DFT results

At the DFT-PBEsol level, wolframite-type gallium orthotantalate (#13) shows a K_0 of 212 GPa.